{"compound": "intermetallic CoPd2Ni2", "space_group": "I4/mmm, #139", "system": "Ni(Co) (q = 0), 25-atom cell, μ_i = μ_i(pure element)", "method": "DFT (PBEsol)", "E_f [eV]": -0.06}
{"compound": "γ-Ge3N4", "space_group": "Fd-3m", "system": "Na substituting for Ge (6-fold site), 1 in 12", "method": "DFT (PBEsol)", "remark": "doubtful: the moment doesn't fit the electron count, so bands are partly filled on this k-mesh", "total spin magnetic moment of the cell [μ_B]": 1.173, "largest local magnetic moment (spin contribution) [μ_B]": 0.305}
{"compound": "MgNi2SbO6", "space_group": "R3", "system": "Cd substituting for Ni (site 2 of 2), 1 in 8", "method": "DFT (r2SCAN)", "remark": "doubtful", "energy of substitution [eV]": 0.39}
{"compound": "intermetallic VPt3Zn2", "space_group": "P4/mmm, #123", "method": "hybrid DFT (HSE06)", "DOS within ~0.2 eV of E_F [states/eV per atom]": 0.381}